DFT results

PET-OMAD-S+D3(BJ) (machine-learned potential) gives BaCs₂Te₂ (Ibam) a wavenumber of the lowest-lying optical phonon at the Brillouin zone centre (negative if imaginary) of 18.88 1/cm. SevenNet-0 (machine-learned potential) gives HfAc₂N₂O₂ (I4/mmm) a wavenumber of the lowest-lying optical phonon at the Brillouin zone centre (negative if imaginary) of -36.30 1/cm.